First-principles data

At the r2SCAN meta-GGA level, tetragonal CdPb2NSb (P4/mmm) (remark: doubtful) shows a c lattice constant of 4.312 Å and a mean distance d_avg of the 2 nearest atoms from the Cd site of 2.156 Å.

At the r2SCAN meta-GGA level, Pt2Si3 (P-4c2) shows a density ρ of 10.17 g cm⁻³, a mean distance to the closest neighbouring atom of 2.472 Å, an a of 5.977 Å, a c lattice constant of 8.672 Å and a mean radius of the first coordination shell around the platinum site of 2.550 Å.

According to DFT-LDA, tetragonal BiIn2CuSe2 (I-4m2) has a volume per atom of 27 A^3/atom.

At the PET-OMat-S (machine-learned potential) level, orthorhombic ordered Hg0.5Cd0.5Se0.5Te0.5 (Fmm2) shows a B_0 of 37 GPa.

According to GGA-PBEsol, orthorhombic Zn2NiO4 (Imma) ((010)-plane biaxial strain: -2.25%, cell clamped out of plane) (remark: doubtful: the average over energy may be far from the value at the Fermi level itself, and can even change the other way) has an electronic density of states near the Fermi level (within about 0.4 eV) of 0.377 states/eV per atom.

At the GGA-PBEsol level, monoclinic NiCoFe5 (Cm) ((100)-plane biaxial strain: -4.5%, cell clamped out of plane) shows a total magnetic moment per atom of 2.0 μB per atom.

At the HSEsol+SOC level, monoclinic TaZr3C2 (Pm) shows a theoretical electronic band gap of 0.0 eV.

According to OFR2, tetragonal InYOS2 (P4/nmm) has a CBM effective mass of 0.98 mₑ.